DFT results

[r2SCAN meta-GGA] Pb2ZrTiO6 (R3m, No. 160), Sr-for-Pb substitution (SrPb), on the 3a site with 9 O neighbours at a mean 2.77 Å (remark: this charge state isn't settled): nearest-neighbour distance dNN of Sr (neighbour: O), charge +4 = 2.58 angstrom, off-centre displacement of the Sr atom at charge +4 = 0.22 angstrom
[DD-RSH-CAM] Dy2O3 (Ia-3), Sr on Dy's site, on the 8a site with 6 O neighbours at a mean 2.28 Å: nearest-neighbour distance dNN of Sr (neighbour: O), charge +1 = 2.38 angstrom, off-centre displacement of the Sr atom at charge +1 = 0.06 angstrom, nearest-neighbour distance dNN of Sr (neighbour: O), charge -1 = 2.43 angstrom, off-centre displacement of the Sr atom at charge -1 = 0.00 angstrom
[r2SCAN meta-GGA] HfZrO4 (Cmmm), Sr on Zr's site: nearest-neighbour distance dNN of Sr (neighbour: O), charge -1 = 2.30 angstrom, off-centre displacement of the Sr atom at charge -1 = 0.09 angstrom